Ba-substituted Ruddlesden-Popper Sr₃Ti₂O₇ (2 Ba on Sr sites per 2 f.u.), lowest arrangement found, stress-free, space group I4/mmm, the ideal Ruddlesden-Popper cell's axes a ≤ b, single domain at 0 K and fixed strain by LDA (remark: the same calculation in r2SCAN+rVV10 missed its lab check) => permittivity between fields of ±1 MV/cm (along b) 115, polarization induced by 1 MV/cm (along b) 10.07 μC/cm², energy density stored at 1 MV/cm (along b) 4.47 J/cm³